Calculated properties

At the DFT (PBEsol) level, Mg3STe2 in #119 shows a formation energy of -0.98 eV per atom.